DFT results

| compound | symmetry | case | theory | remark | E_seg at the site nearest the fault plane, negative for binding [eV] |
|---|---|---|---|---|---|
| Hf | P63/mmc | Al on Hf's site at the I2 stacking fault on (0001) | RPBE on r2SCAN geometries | not checked against measurements | -0.209 |